Simulation summary

At the PBE level, tetragonal HfVO$_{4}$ (#115) shows a formation energy of -2.76 eV/atom.